{"compound": "gas-phase protolysis Ru(CH3)Cp(CO)2 + HCOOH → Ru(HCOO)Cp(CO)2 + CH4", "method": "ωB97X-D3(BJ)", "Ru-O distance (new bond in the first product) [Å]": 2.06, "Ru-O Mayer bond order (new bond in the first product)": 0.63, "Hirshfeld charge on the Ru in the first product [e]": 0.38, "H-C distance (new bond in the second product) [Å]": 1.10, "H-C Mayer bond order (new bond in the second product)": 1.00}